Simulation summary

1. Bi14WO24 (space group P1, No. 1): r²SCAN ΔHf -1.41 eV per atom
2. Y2CBr2 (space group P-3m1, No. 164): r²SCAN+D4 ΔHf -1.56 eV per atom
3. LiZr6Zn7 (space group R-3, No. 148): r²SCAN ΔHf -0.28 eV per atom
4. tetragonal dichromium boride: r²SCAN ΔHf -0.22 eV per atom
5. CoFeN2 (space group I-42d, No. 122): r²SCAN ΔHf 0.02 eV per atom
6. PbTaO2N (space group P3_1, No. 144): r²SCAN ΔHf -1.80 eV per atom
7. AgCd (space group Pm-3m, No. 221): r²SCAN+rVV10 ΔHf -0.07 eV per atom [expt.: formation enthalpy = -10.9 kJ/mol (298 K)]
8. Ta5NbC6 (space group C2/m): r²SCAN ΔHf -0.68 eV per atom
9. δ′-niobium mononitride, spin polarisation off: r²SCAN ΔHf -1.32 eV per atom [expt.: NbN (phase not stated): formation enthalpy = -59 kcal/mol, or -1.28 eV/atom (298 K)]
10. W2Co3Si (space group P63/mmc): PBEsol ΔHf -0.36 eV per atom
11. Li3SiSe4 (space group P-1): r²SCAN+rVV10 ΔHf -0.98 eV per atom
12. YRu2Zn20 (space group Fd-3m): r²SCAN ΔHf -0.20 eV per atom